DFT results

| compound | symmetry | system | theory | remark | result |
|---|---|---|---|---|---|
| Ge4SSe3 | Pm | - | LDA | doubtful | hole effective mass m_h* harmonically averaged over directions 0.543 mₑ |
| lanthanum lutetium oxide | P3m1 | +1.5% uniaxial strain along [11-20] | PBEsol | - | E_strained − E_unstrained 0.203 meV/atom; uniaxial normal stress (compression negative) 0.440 GPa |
| W2MoGe3Si3 | Cm | +1.5% biaxial strain in the (001) plane | rev-vdW-DF2 | doubtful | mean density of states in a window of roughly ±0.2 eV centred on E_F 0.166 states/eV per atom |
| NbW2Ge3Si3 | I4mm | -2% biaxial strain in the (100) plane | r2SCAN | - | mean density of states in a window of roughly ±0.2 eV centred on E_F 0.221 states/eV per atom; average in-plane stress (tensile positive) -8.221 GPa |